Q: What does HSE12 give for W2AgRh (Pmm2)?
A: The calculated VBM–CBM gap is 0.00 eV.

Q: What does DSH give for HfZr2TiO8 (Pm, No. 6)?
A: The calculated VBM–CBM gap is 7.21 eV.

Q: What does HSE06 give for NaGaO2 (R-3m, No. 166) (biaxial ε∥ = +2%, (0001) plane)?
A: The calculated VBM–CBM gap is 4.72 eV.

Task: estimate the HSE06 result for MoCuZn (P4mm) (on the lattice of MoIrZn).
Answer: calculated VBM–CBM gap 0.00 eV